Computed values

transition-state theory on r²SCAN+rVV10 run on Ru (0001), bare, reaction SiC2H5Cl2* → SiCH3Cl* + CH2* + Cl* at a full inhibitor layer of dichlorodimethylsilane (bound by SiMe2Cl2 → SiC2H5Cl2* + ½ H2; 2.5 per nm²), 1.57 nm² periodic slab model (remark: this method missed its lab check on layers' densities and losses; for a layer that isn't crowded; no saddle was found; some of the layer's molecules broke further as it was packed; with estimated vibrations) finished: log10 of the one-way (forward) rate per site in s⁻¹ at 250 °C, with no reverse reaction = 13.0
transition-state theory on r²SCAN+rVV10 run on amorphous HfO2 with 6.7×10¹⁴ OH/cm², reaction HfCl4 → HfCl3* + Cl* at a full inhibitor layer of 1,3-dimethylimidazol-2-ylidene (bound by IMe + H* → C5H9N2*; 0.8 per nm²), 1.19 nm² slab cell, gas phase at 10 Pa (remark: not checked against measurements; from a constrained structure, not a true saddle; no saddle was found; one patch of a glass that a learned potential made; with estimated vibrations) finished: log10 of the one-way (forward) rate per site in s⁻¹ at 250 °C, with no reverse reaction = 4.1